* BeGa2GeN4 (space group I-4, no. 82), temperature: 300, mass of: Be, mass: 65.4: Boltzmann equation in PET-MAD, on a structure that the potential relaxed and DFT didn't, with Be's mass set to 65.4 mean lattice thermal conductivity at 300 K by the Boltzmann equation in a learned potential, with one element's mass changed 66.08 W/(m K), lattice thermal conductivity in its best direction at 300 K by the Boltzmann equation in a learned potential, with one element's mass changed 68.64 W/(m K), lattice thermal conductivity in its worst direction at 300 K by the Boltzmann equation in a learned potential, with one element's mass changed 60.95 W/(m K), ratio of the best direction's lattice thermal conductivity to the worst's at 300 K by the Boltzmann equation in a learned potential, with one element's mass changed 1.13, mean lattice thermal conductivity with one isotope of each element at 300 K by the Boltzmann equation in a learned potential, with one element's mass changed 71.02 W/(m K), mean width of the phonons, as a share of their frequency, at 300 K by the Boltzmann equation in a learned potential, with one element's mass changed 0.39 %
* RuAsSe (space group Pc, no. 7): r2SCAN+rVV10 energy above competing phases 29 meV/atom